HfO2 (space group Pca21), Si on Hf's site next to interstitial H, charge 0, spin 1/2, about C1 symmetry, nucleus: O with 1 Si at 1.66 Å and 2 Hf at 2.10 to 2.26 Å, 1.66 Å from the atom with the most spin by r²SCAN on HSE06 geometries (remark: this charge is never the stable one; the electron may be partly the host's own; the sign means little, as η is near 1) => oxygen-17 quadrupole coupling constant (QCC) -3.39 MHz